We ran MS1 on the (100) surface of Hf4TiN5 (I4/m) (10.6 Å film) and found that its work function Φ is 2.26 eV. When a (101)-oriented film of Bi1 Lu2 O2 (about 7 Å thick (on the ordered crystal's own axes), with La for the outermost Lu) is calculated with DFT (PBEsol) (remark: doubtful), the work function Φ is 1.89 eV. When a (001)-oriented film of Mo1 Ta3 (about 11 Å thick ({332} on the underlying cubic axes)) is calculated with rMS-RPBEl, the work function Φ is 3.80 eV. When a (110)-oriented Mg1 Rh1 Sc1 Zn1 surface (F-43m) (4.5 Å film) is calculated with r2SCAN meta-GGA, the work function Φ is 3.37 eV.